Simulation summary

According to DFT (r2SCAN), GdPdSn (Pnma) has a formation energy from the elements of -0.94 eV atom⁻¹.
According to DFT (r2SCAN), GdBi$_2$ (C2/m) has a formation energy from the elements of -0.64 eV atom⁻¹.